Simulation summary

Crystal, Symmetry, Theory, Remark, "Energy of mixing ΔE_mix (reference states: Cu2HgSnSe4 and Cu2HgSnS4, both in space group I-42m) [meV/atom]"
Cu2HgSnSe3S, Cm, BEEF-vdW, doubtful: it includes the strain energy of another functional's geometry, 1.877
Cu2HgS3SeSn, Cm, HSE, doubtful: it includes the strain energy of another functional's geometry, 3.294